Calculated properties

At the vdW-DF2 level, a neutral native La interstitial in LaAu10Ag2 (No. 2) (calculated in a cell of 26 atoms) shows a density of states within about 0.4 eV of the Fermi level of 0.358 states/eV per atom.
At the r2SCAN meta-GGA level, Ag-site Pd (site 1 of 5) in Au3Ag12Cu (No. 123) (substitution level 1/24) shows a mean distance from the doped site to its 12 nearest neighbours of 2.815 Å and a change in volume per atom of -0.491 %.
According to r2SCAN meta-GGA, Ga-site Al in chalcopyrite AgGaSe2 (substitution level 1/8) has a lattice constant a of 6.017 Å, a lattice constant c of 10.98 Å, a mean distance from the doped site to its 4 nearest neighbours of 2.400 Å and a change in volume per atom of -0.141 %.
According to DFT-LDA, N-site S (site 5 of 5) in V2W4CN5 (No. 156) (20% S-doped) has a density of states within about 0.4 eV of the Fermi level of 0.376 states/eV per atom.
At the MACE-MPA-0 (machine-learned potential) level, Sn-site Sb in ordered SnSi1.5Ge1.5C (No. 5) (substitution level 1/6) shows a substitution energy of 0.02 eV.
At the DFT (PBEsol) level, O-site N (site 2 of 3) in Ca3MgO4 (No. 47) (substitution level 1/16) shows a net spin moment of the cell of 1 μB and a largest spin moment on one atom of 0.737 μB.
According to DFT (PBEsol), Si-site Ga (6-fold site) in Sc2ZrNi4Si4 (No. 71) (substitution level 1/16) has a density of states within about 0.4 eV of the Fermi level of 0.535 states/eV per atom.
According to r2SCAN meta-GGA, the (11-20) surface of TaNbW4 (P-3m1) (6.8 Å film) has a density of states within about 0.2 eV of the Fermi level of 0.808 states/eV per atom.
At the r2SCAN+D3(BJ) level, a neutral Te interstitial in Zr3TaSe7Te (Cm) (36-atom cell) shows a largest shift of a host atom of 2.498 Å.
At the r2SCAN meta-GGA level, a neutral W vacancy (site 2 of 6) in ZrTaW14 (No. 65) (calculated in a cell of 32 atoms) shows a mean outward shift of the defect site's first shell of neighbours of -0.035 Å and a largest shift of a host atom of 0.047 Å.
At the r2SCAN+rVV10 level, TiTaNbRh (No. 99) shows a density of states within about 0.4 eV of the Fermi level of 0.757 states/eV per atom.
According to SevenNet-l3i5 (machine-learned potential), Ti3VO6 (No. 146) has a volume of 10.6 Å³/atom.